Calculated properties

compound & symmetry & case & theory & remark & surface energy [J/m²] \\
\hline
ReSSe(211) surface & F4̄3m & - & r²SCAN+rVV10 & may be polar & 1.3 \\
B₂MoW(105) surface & I4₁md & - & DFT-LDA & - & 3.4 \\
Ge₅La₂Pd₃(021) surface & Ibam & - & r2SCAN meta-GGA & - & 1.1 \\
KOsSc₂(001) surface & P4/nmm & - & r2SCAN meta-GGA & - & 0.1 \\
Ca₂O₇Sb₂(111) surface & Fd3̄m & - & r2SCAN meta-GGA & may be polar & 1.7 \\
Nb₅Os₂W(022̄1) surface & P3₁21 & - & r2SCAN meta-GGA & - & 3.1 \\
OSnTa₇(112) surface & I4̄m2 & - & r2SCAN meta-GGA & - & 2.1 \\
H₄K₄O₃(112̄3) surface & R3m & - & r2SCAN meta-GGA & perhaps lowered by a distortion & 0.2 \\
CaHf₂N₄Zr(101̄2) surface & P6₃/mmc & - & r2SCAN meta-GGA & - & 2.1 \\
Li₄MoO₅(010) surface & P1̄ & - & r2SCAN meta-GGA & may be polar & 0.9 \\
SrZn3Te4 & I-42m & (110) surface & r2SCAN meta-GGA & - & 0.2 \\
InMg₁₁S₁₆Zn₄(001) surface & I4/mmm & - & r2SCAN meta-GGA & - & 0.4 \\
CaGa₄Y(101̄3) surface & P6/mmm & - & r2SCAN meta-GGA & - & 1.1 \\
Sc2Ta3Ge4 & Pnma & (101) surface & r2SCAN meta-GGA & - & 1.7 \\
As₂Mn(210) surface & Pnnm & - & r2SCAN meta-GGA & - & 1.2 \\
Pt₃SeTe₅(0001) surface & P31m & - & r²SCAN+rVV10 & - & 0.3 \\